Computed values

DFT-r2SCAN gives Ca$_2$AuBi (No. 225) (remark: without LO-TO splitting) a highest phonon wavenumber at q = 0 (without LO–TO splitting) of 172 1/cm.

DFT-HSE06 gives potassium aluminate (KAlO$_2$) (No. 33) (on the lattice of AgAlO2) (remark: without LO-TO splitting) a highest phonon wavenumber at q = 0 (without LO–TO splitting) of 1099 1/cm.

DFT (LDA) gives Sn$_5$S$_2$Te$_3$ (No. 8) (remark: without LO-TO splitting) a highest phonon wavenumber at q = 0 (without LO–TO splitting) of 215 1/cm.

DFT-PBEsol gives LuTiGe$_4$ (No. 38) (remark: doubtful: it relaxed to a cell whose proportions differ from the given one's by over 8%; without LO-TO splitting) a highest phonon wavenumber at q = 0 (without LO–TO splitting) of 255 1/cm.

DFT (LDA) gives Ga$_3$AlSb$_4$ (No. 38) (+2.4% uniaxial strain along [001]) (remark: without LO-TO splitting) a highest phonon wavenumber at q = 0 (without LO–TO splitting) of 327 1/cm.

PET-MAD-S 1.6 (machine-learned potential) predicts that SnGe5 (Imm2) (+1.5% biaxial strain in the (010) plane) (remark: without LO-TO splitting) has a highest phonon wavenumber at q = 0 (without LO–TO splitting) of 272 1/cm.

DFT-PBEsol predicts that K$_2$AgSbO$_4$ (No. 82) (+1% biaxial strain in the (001) plane) (remark: without LO-TO splitting) has a highest phonon wavenumber at q = 0 (without LO–TO splitting) of 658 1/cm.

DFT-PBEsol predicts that Zr2S (P63/mmc) (remark: without LO-TO splitting) has a highest phonon wavenumber at q = 0 (without LO–TO splitting) of 330 1/cm.